formula & space group & theory & remark & result \\
\hline
O1 Zn1(10-10) surface & - & the study of adsorption in HSE06 (starting from r²SCAN's structures) & at this coverage & adsorption energy of H by HSE06 0.32 eV \\
monoclinic Cl2 O7 Sm2 Ta2 & C2/m & DFT-r2SCAN & - & volume 14.4 Å³ per atom \\
monoclinic N6 Ta1 Zr5(10-1) surface & C2/m & DFT-r2SCAN & - & surface energy 1.50 J/m² \\
monoclinic Sb2 Sn4 Zr3 & C2 & DFT-r2SCAN & - & bulk modulus 96 GPa \\